Computed values

Formula & Symmetry & System & Functional & Result \\
\hline
Ni4Ta2O9 & P-3c1 & - & r2SCAN+U & root-mean-square displacement of nickel along the c axis at 298 K 0.070 angstrom; rms thermal displacement of Ni atoms normal to the c axis at 298 K 0.066 angstrom; root-mean-square displacement of tantalum along the c axis at 298 K 0.053 angstrom; rms thermal displacement of Ta atoms normal to the c axis at 298 K 0.062 angstrom; root-mean-square displacement of oxygen along the c axis at 298 K 0.076 angstrom; rms thermal displacement of O atoms normal to the c axis at 298 K 0.071 angstrom \\
tetragonal BaRhPdSn2 & P4/nmm & - & PBEsol+SOC & electron-phonon resistivity at 300 K 28.0 μΩ cm \\
tetragonal MgInVO4 & P4122 & at 600 K & r2SCAN+U & 50% thermal conductivity accumulation frequency 70 cm⁻¹; 90% thermal conductivity accumulation frequency 199 cm⁻¹ \\
BiNiO(AsO4) & P-1 & at 600 K & r2SCAN+U & third- to second-order force ratio F_3/F_2 in percent at classical thermal displacements 21; percent of heat-carrying phonon scattering due to four-phonon processes 10; Wigner coherence term as a percentage of total κ_L 15 \\
monoclinic Na2Gd2MgSi4O12F2 & P21/c & - & DFT (r2SCAN) & one-dimensional rms displacement of Na atoms at 0 K 0.073 angstrom; one-dimensional rms displacement of Gd atoms at 0 K 0.031 angstrom; one-dimensional rms displacement of Mg atoms at 0 K 0.049 angstrom; one-dimensional rms displacement of Si atoms at 0 K 0.041 angstrom; one-dimensional rms displacement of O atoms at 0 K 0.057 angstrom; one-dimensional rms displacement of F atoms at 0 K 0.058 angstrom \\
monoclinic Sr2CrWO6 & P21/c & - & r2SCAN+U and HSE06 & electronic part of the relative permittivity (ε_el) 6.01; vibrational part of the static dielectric constant 15.2; refractive index 2.45; Δn 0.209; below-gap reflectance 0.177; electronic polarizability α_e 18.1 Å³ per formula unit \\
CaZn3O4 & Cm & at 300 K & DFT (r2SCAN) & 50% thermal conductivity accumulation frequency 75 cm⁻¹; 90% thermal conductivity accumulation frequency 160 cm⁻¹ \\
monoclinic Ga2CrMoO6 & C2/c & at 300 K & r2SCAN+U & Λ_median of heat-carrying phonons 170 nm; thermal-conductivity-weighted median phonon group velocity 3.4 km s⁻¹; median phonon lifetime (heat-carrying modes) 44 ps \\